r2SCAN+rVV10 run on PbS in Cmcm, no. 63, at p = 8 GPa finished: computed min. direct gap = 1.282 eV [experimental value: PbS (rocksalt, Fm-3m) at ambient pressure: smallest direct gap = 0.41 eV (300 K, direct)]
DFT-PBEsol run on ScCu2Zn in P4/mmm, no. 123 finished: average volume per atom = 14.4 A^3/atom
DFT-HSE06 run on MgWMn2B4 in Pmmm, no. 47 finished: density of electronic states g(E) within roughly 0.2 eV on either side of the Fermi level = 0.242 states/eV per atom, modulus of rigidity (Hill average) = 148.2 GPa, E_Hill = 357.2 GPa, Poisson's ratio (Hill) = 0.206, isotropic aggregate VP = 7.108 km/s, aggregate shear-wave velocity VS = 4.327 km/s
DFT-HSE06 run on ordered Sn0.5Ge0.125Si0.375 in P3m1, no. 156 finished: computed bandgap = 0.00 eV
DFT-r2SCAN run on CmPt2 in Fd-3m, no. 227 finished: average volume per atom = 19.1 A^3/atom
DFT-r2SCAN run on Cu3VO4 in I-42m, no. 121 finished: a-axis lattice constant = 4.541 Å, c-axis length = 8.944 Å, theoretical density = 5.502 g/cc, average nearest-neighbor distance = 1.863 Å
DFT-r2SCAN run on NbPd2Al in P63/mmc, no. 194 finished: formation enthalpy = -0.50 eV per atom
rVV10 run on SnH3BCl5NSi in P21/m finished: formation enthalpy = -0.73 eV per atom